Compound	Symmetry	Theory	Remark	Enthalpy of formation [eV per atom]
VPd2Al	Fm-3m	DFT-HSE06	not the ground state	-0.8